Computed values

crystal & symmetry & system & functional & result & expt. \\
\hline
BaCa₃O₄ & Cmmm & - & r2SCAN meta-GGA & cell volume per atom 15.8 Å3/atom & - \\
Sr₂CdPBi & P2₁/m & - & MACE-MPA-0 (machine-learned potential) & arithmetic mean of the Voigt and Reuss shear moduli 14.05 GPa; VRH Young's modulus 36.52 GPa; Poisson's ratio (Hill) 0.300; longitudinal sound speed in the polycrystalline material 3.087 km/s; aggregate shear-wave velocity VS 1.651 km/s; elastic Debye temperature θD 169.5 K & - \\
C₄H₈N₂O₄ & C2/m & +1.2% shear strain between [100] and [010] & rVV10 & energy relative to the unstrained structure 0.048 meV per atom; σ_shear 0.139 GPa & - \\
Xe & Im-3m & at 3 GPa & DSH & theoretical band-gap energy 9.47 eV & Xe (solid): band gap 9.3 eV (solid, at zero pressure) \\
Zr₂TiGe₆ & C222 & - & DFT (PBEsol) & compression modulus 125 GPa & - \\
Ta3W2Mo3 & Pmmm & +2% biaxial strain in the (001) plane, other dimensions held & DFT (PBEsol) & R at 589 nm 51.62 %; refractive index at 589 nm 3.150; 589 nm extinction coefficient 2.970; refractive index at 193 nm 0.957; 193 nm extinction coefficient 2.796 & - \\
Li₃AuS₂ & R32 & - & HSE06 hybrid DFT & effective mass of electrons 0.58 m_e & - \\
SrPd₂SnP & I4mm & +2.4% biaxial strain in the (001) plane & r2SCAN meta-GGA & theoretical band-gap energy 0.00 eV & - \\
Ta₆VRu & I4/mmm & - & WC & DOS near EF (about ±0.2 eV) 0.957 states/eV per atom & - \\
Nb3CAs & Cmcm & - & N12 & cell volume per atom 14.2 Å3/atom & - \\
Pt₄Ni₄Ga & I4/mmm & - & DFT (PBEsol) & theoretical band-gap energy 0.00 eV & - \\
Cs2NaFeClF5 & I4mm & - & HSE06 hybrid DFT & cell volume per atom 19.6 Å3/atom & - \\